Calculated properties

Calculations on gaseous Sn(OAc) (name: (acetato)tin) with ωB97M-V//ωB97X-D3(BJ) yield a Sn 5p character of the added electron's orbital after structural rearrangement of the anion of 97 % and a r_rms of the excess-electron orbital (rearranged anion) of 2.1 Å.